Calculated properties

formula & symmetry & method & calculated band gap Eg [eV] \\
\hline
tetragonal La2AlSn8 & P4/mmm & r2SCAN & 0.0 \\
tetragonal Tl2AgPdCl6 & I4/m & HSE06 & 0.0 \\
NH4Sb(PO4)F·H2O & P-1 & r²SCAN+rVV10 & 4.6 \\
rhombohedral ordered SnTe0.75S0.25 & R-3m & HSE06 & 0.0 \\
monoclinic Ba4InBi & C2/c & r2SCAN & 0.0 \\
monoclinic C14H20N4S & P2_1 & HSE06 & 2.8 \\
CsCuPaTe4 & P21/m & r²SCAN+rVV10 & 0.0 \\
triclinic C28H24CoN6O8 & P-1 & HSE06 & 3.5 \\
triclinic Ce6NiBr10 & P-1 & r²SCAN+rVV10 & 0.3 \\
monoclinic SrPbBr4 & P2/m & HSE06 & 4.0 \\
CsRbTiTe3 & C2/m & HSE06 & 1.4 \\
tetragonal Mg4SnSb & P4/mmm & r2SCAN & 0.0 \\